Computed values

With r2SCAN with HSE06 band edges + a polaron self-interaction correction, we obtain for Ba_In in c-In2O3 (Wyckoff 8a site, 6-fold coordinated by O, mean neighbour distance 2.18 Å) (remark: such peaks were too low in GaN; this method missed its lab check on levels) an emission peak if radiative (electron capture at charge 0) of 0.75 eV.

With r2SCAN+rVV10, we obtain for the reaction Ca-O + H2O → Ca-OH + H-O of one molecule with one Ca-O bond in amorphous CaMgSi2O6 (at one 2.24 Å bond picked for a low transition state, with the attacked Ca bonded to 5 O, and the leaving O to 1 Si, 1 Mg and 1 Ca at angles of 99° and 107° to the bond) (remark: a learned potential made the glass; other bonds change too; the attacked bond doesn't fully break) a zero-point correction to the transition-state energy (relative to the free gas and the empty glass) of 0.02 eV and a zero-point correction to the reaction energy (from the free gas and the empty glass) of 0.11 eV.

Calculations on a W atom (in C10H24N3W; bonded to 3 N, and to Ru of the surface) of reacted W(NtBu)2(NMe2)2 (split into C10H24N3W (on Ru) and C2H6N (on Ru)) on clean Ru(0001) (at a coverage of 0.63/nm²) with PBEsol ΔSCF on r2SCAN+rVV10 geometries (remark: its lab check passed, but had no case like this; its calibration, in a metal, may not carry over; other products may be lower; less sure for a transition metal in a compound) yield a core-level W 4f7/2 binding energy (from the Fermi level, calibrated to one measured line) of 31.95 eV.

With ωB97X-D3(BJ), we obtain for the gas-phase reaction Mo(cyclo[CH2CHCHCHCHCHCH])(CO)2 + Si(NH2)4 → MoH(cyclo[CH2CHCHCHCHCHCH])(NHSi(NH2)3)(CO)2 (second reactant: a molecular model of an amino group; surface modeled: silicon nitride) a Hirshfeld charge on the Mo in the first reactant of 0.37 e, a H-N distance (reacting bond in the second reactant) of 1.01 Å and a H-N Mayer bond order (reacting bond in the second reactant) of 0.95.

With HSE06 (relaxed in HSE06), we obtain for a molecule of N2 occupying an interstice in an amorphous oxide of Ga and Zn in the atomic ratio 1:5 (void-adjacent site, q = 0 geometry: N2 molecule, no metal bond on one N, d(N–Zn) = 2.45 Å for the other, E_F = E_CBM, referenced to gas-phase N2) (remark: a learned potential made the glass; not checked against measurements; without dispersion; one site in one model) a formation energy (charge 0) of 0.57 eV.

With optB88-vdW//rev-vdW-DF2, we obtain for the Langmuir–Hinshelwood step Al(CH3)3Cl* + MoCl3* → Al(CH3)2Cl* + Mo(CH3)Cl3* on Mo(110) (remark: this method puts whole depositions too far uphill; a pose with a barely broken bond is lower; a bond is so stretched that an adsorbate may be little more than its pieces) a reaction energy (each species adsorbed separately) of -1.34 eV.

Calculations on Si-H bond breaking by aqueous OH⁻ etchant on silicon (SiH(SiH3)2-H cluster model) (3 extra explicit H2O, [etchant] = 1 M, associative pathway) with PBE0-D3(BJ)/SMD//B3LYP-D4 (remark: this method missed its lab check) yield a Gibbs energy of the reactant complex relative to the separated reactants (25 °C) of 31.0 kJ/mol, a Gibbs energy of the first transition state relative to the separated reactants (Si-O forms, 25 °C) of 49.6 kJ/mol, a Gibbs energy of the first intermediate relative to the separated reactants (adduct, 25 °C) of 38.6 kJ/mol, a Gibbs energy of the second transition state relative to the separated reactants (Si-H breaks, 25 °C) of 66.0 kJ/mol, a Gibbs energy of the second intermediate relative to the separated reactants (with the bond broken and a new group on the center, 25 °C) of 55.4 kJ/mol and a Gibbs energy of the product complex relative to the separated reactants (25 °C) of -50.2 kJ/mol.

With B2GP-PLYP-D3(BJ)//ωB97X-D3(BJ), we obtain for the gas-phase dissociative ionization e⁻ + BMe(NH2)2 → B(NH2)2⁺ + CH3 + 2 e⁻ (remark: not checked against measurements) a thermochemical threshold energy at 0 K of 10.16 eV.

Calculations on the transition state in the aqueous cleavage of the Zn-O bond of Zn(OH)(H2O)2-OIn(OH)2(H2O) (a cluster model of an oxide of In, Ga, Zn or Sn, such as IGZO or ITO) by OH⁻ (3 further explicit waters, etchant at 1 mol/L, hydrolysis; at this point: Zn-O breaks) with B3LYP-D4/C-PCM yield a Zn-O distance (bond to the leaving group) of 2.562 Å and a magnitude of the imaginary frequency of 114 cm-1.

With HSE06-D3//r2SCAN+rVV10, we obtain for GeH4 on the bare AlN(10-10) surface (coverage 1.08 per nm², reacted: split into GeH3 (on N) and H (on Al), 1 Ge-H bond opened) (remark: not checked against measurements; other products may be lower) a reactive adsorption energy from the gas (negative if exothermic) of -2.24 eV.

Calculations on gaseous W(CO)4(NCMe) (name: (acetonitrile)tetracarbonyltungsten) with ωB97M-V//ωB97X-D3(BJ) (remark: not checked against measurements) yield a vertical electron affinity of 0.98 eV, an adiabatic electron affinity of 1.13 eV and an anion vertical detachment energy of 1.38 eV.

With ωB97M-V//r2SCAN+rVV10, we obtain for the reaction O-H* + MoCp2H2 → O-MoH2(C5H5)* + CpH (MoCp2H2 = bis(cyclopentadienyl)dihydridomolybdenum) on hydroxylated monoclinic ZrO2(-111), with 4.5 bridging OH per nm² (1.33 nm² cell) (remark: r2SCAN+rVV10 missed its lab check on barriers; includes a rearrangement of the surface; its electronic state is in doubt) an activation barrier (from the adsorbed state) of 2.07 eV.

With r2SCAN+rVV10, we obtain for tricarbonyl(trimethylenemethane)ruthenium adsorbed on a full inhibitor layer of benzoic acid (bound by PhCOOH + NH2* → C7H5O2* + NH3; 4.3 per nm²) on a-Si3N4 surface bearing 4.3 NH2 groups and 4.3 NH groups per nm² (supercell area of 1.16 nm²) (remark: not checked against measurements; one patch of a glass that a learned potential made; the slab has a lower form) a molecular adsorption energy (negative if bound) of -0.49 eV.

With RPBE on r2SCAN geometries, we obtain for Ir substituting for Nb in amorphous NbN (unweighted average over sites) (remark: not checked against measurements; a learned potential made the glass; some hops differ from the host atom's; some hops end in hardly any well; some hops don't start from their lowest state; sites were chosen for an easy hop of the host's atom) an activation energy of the vacancy hop relative to Nb's own (barrier difference less binding) of -0.08 eV.

With r2SCAN + Boltzmann transport with a constant mean free path, we obtain for C54-TiSi2 (r²SCAN geometry, a < b < c setting) (remark: this method missed its lab check; the mean Hall coefficient's sign depends on the scattering that is assumed) an ordinary weak-field Hall coefficient at 295 K (negative if electron-like) (field along a) of 1.99 ×10⁻¹⁰ m³/C, an ordinary weak-field Hall coefficient at 295 K (negative if electron-like) (field along b) of 1.60 ×10⁻¹⁰ m³/C, an ordinary weak-field Hall coefficient at 295 K (negative if electron-like) (field along c) of 2.17 ×10⁻¹⁰ m³/C and an ordinary weak-field Hall coefficient at 295 K (negative if electron-like) (averaged over directions) of 1.92 ×10⁻¹⁰ m³/C.

With r2SCAN+rVV10, we obtain for one Pt atom on free-standing graphene with a single C vacancy (where it lands) (remark: this method missed its lab check) a distance from the sheet's mid-plane of 1.30 Å.